{"compound": "wurtzite GaN", "system": "Mn at the Ga position next to Be at the Ga position, charge +1, spin 1, about Cs symmetry, nucleus: Ga with 4 N at 1.92 to 2.02 Å, 3.16 Å from the atom with the most spin, mean of 2 alike", "method": "r2SCAN on HSE06 geometries", "quadrupole coupling eQVzz/h of ⁶⁹Ga [MHz]": 25.1, "net spin on the atom (in its Voronoi cell) [electrons]": 0.011}
{"compound": "monoclinic Ga2O3", "system": "Sn at the Ga position next to Li at the Ga position, charge +1, spin 1, on the Ga site with 4 O at a mean 1.84 Å and the Ga site with 6 O at a mean 2.00 Å, about Cs symmetry, nucleus: Ga with 4 O at 1.82 to 1.86 Å, 3.3 Å from the atom with the most spin", "method": "r2SCAN on HSE06 geometries", "quadrupole coupling eQVzz/h of ⁶⁹Ga [MHz]": -18.2, "net spin on the atom (in its Voronoi cell) [electrons]": -0.003}